First-principles data

rhombohedral NiFe in R-3m, (10-10) surface, 3.6 Å thin film by LDA => net spin moment 1.79 Bohr magnetons per atom
tantalum, (110)-oriented slab, roughly 14 Å in thickness, outermost Ta sites occupied by Fe by PBEsol => net spin moment 0.70 Bohr magnetons per atom
orthorhombic MoFe2B4 in Immm, (001) surface, 6.3 Å thin film by WC => net spin moment 0.48 Bohr magnetons per atom
FeCo2 in P-6m2 by rev-vdW-DF2 => net spin moment 1.41 Bohr magnetons per atom
orthorhombic LaTi2BiO6 in Pmm2 by LDA => net spin moment 0.00 Bohr magnetons per atom
TiVO4 in P-421m by PBE+U => net spin moment 0.17 Bohr magnetons per atom
orthorhombic TaVO4 in Cmmm, (100) surface, 13.1 Å thin film by PBEsol => net spin moment 0.30 Bohr magnetons per atom
monoclinic NiCu in C2/m by r2SCAN => net spin moment 0.20 Bohr magnetons per atom
Ge2CrMoTe6, 2D sheet by MS2 => net spin moment 0.60 Bohr magnetons per atom
FeCoNi2 in P4mm, (110) surface, 3.5 Å film by PBEsol => net spin moment 1.52 Bohr magnetons per atom
CoFe in Cmmm by r2SCAN => net spin moment 2.31 Bohr magnetons per atom [experimental value: CoFe (ordered CsCl type, Pm-3m): saturation moment per atom = 2.5 μB (298 K, atomically ordered, approximate value)]
NiV2O6 in C2/m, sheet, 2 layers by LDA => net spin moment 0.22 Bohr magnetons per atom
rhombohedral NiPd in R-3m, (11-20) surface, 3.9 Å thin film by PBE => net spin moment 0.57 Bohr magnetons per atom
spinel FeSc2S4 by MS2 => net spin moment 0.57 Bohr magnetons per atom
Al2MnCu in P4/mmm, (110) surface, 8.0 Å film by WC => net spin moment 0.67 Bohr magnetons per atom
rutile vanadium dioxide in P4_2/mnm, (100) surface, 11.5 Å thin film by rev-vdW-DF2 => net spin moment 0.34 Bohr magnetons per atom
Mn2NiAuSb2 in R3m, (11-20) surface, 4.3 Å film by PBEsol => net spin moment 1.50 Bohr magnetons per atom
bcc iron by LAK => net spin moment 2.65 Bohr magnetons per atom [experimental value: saturation moment per atom = 2.2 μB (bulk)]
L12 AlFe3, (111) surface, 8.3 Å thin film by PBE => net spin moment 1.66 Bohr magnetons per atom
orthorhombic dicobalt silicide, (100) surface, 9.8 Å thin film by r2SCAN => net spin moment 0.67 Bohr magnetons per atom
LaMn2Si2 in I4/mmm, (101) surface, 7.4 Å film by r2SCAN => net spin moment 1.08 Bohr magnetons per atom
orthorhombic Fe3NiB2 in Fmm2 by PBE => net spin moment 1.00 Bohr magnetons per atom
MnP-type chromium arsenide, (010) surface, 7.2 Å thin film by PBE => net spin moment 1.36 Bohr magnetons per atom
orthorhombic ScMnNi2P2 in Pmc2_1 by PBE => net spin moment 0.57 Bohr magnetons per atom